Calculated properties

- (101) surface of α-cristobalite SiO$_2$ with a surface NH$_2$ density of 4.9 nm⁻², reaction N-H* + Sn(NMe2)4 → N-Sn(NMe2)3* + HNMe2 (first ligand exchange), 1.63 nm² supercell: r²SCAN+rVV10 (remark: this method missed its lab check on barriers; the surface is metastable, as it has a lower form) E$_a$ (relative to the adsorbed state) 0.59 eV, apparent barrier referenced to separated reactants -0.29 eV, ΔE‡_rev (adsorbed products) 0.53 eV, overall kinetic barrier for reaction and desorption (largest cumulative climb between any state and a later one) 0.59 eV